{"formula": "rock salt tantalum carbide (001) surface", "sg": "Fm-3m, No. 225", "case": "thickness t = 9.0 Å", "xc": "PET-MAD-S 1.6 (machine-learned potential)", "γ_surf [J/m2]": 1.45, "observed": "TaC (phase not stated): mean surface energy = 1.29 J/m² (1373 K)"}
{"formula": "BiPbRh (010) surface", "sg": "Ima2, No. 46", "case": "thickness t = 6.7 Å", "xc": "revPBE", "remark": "doubtful: it includes the strain energy of another functional's geometry", "γ_surf [J/m2]": 0.26}
{"formula": "rock salt lead telluride (001) surface", "case": "thickness t = 16.1 Å", "xc": "WC", "γ_surf [J/m2]": 0.25}
{"formula": "rock salt titanium nitride (110) surface", "sg": "Fm-3m, No. 225", "case": "thickness t = 7.4 Å", "xc": "GGA-PBEsol", "γ_surf [J/m2]": 3.06}
{"formula": "Zr2Hf2N3 (11-20) surface", "sg": "R3m, No. 160", "case": "thickness t = 4.8 Å", "xc": "GGA-PBE", "γ_surf [J/m2]": 2.24}
{"formula": "tellurium-I (0001) surface", "case": "thickness t = 10.0 Å", "xc": "RPBE+D3", "remark": "doubtful: it includes the strain energy of another functional's geometry", "γ_surf [J/m2]": 0.48}
{"formula": "ScAl3N4", "sg": "P3m1", "case": "(11-20) surface, 8.0 Å film", "xc": "SevenNet-0+D3(BJ) (machine-learned potential)", "γ_surf [J/m2]": 2.04}
{"formula": "PdSbSe", "sg": "P213", "case": "(001) surface, 6.3 Å film", "xc": "GGA-PBEsol", "γ_surf [J/m2]": 0.63}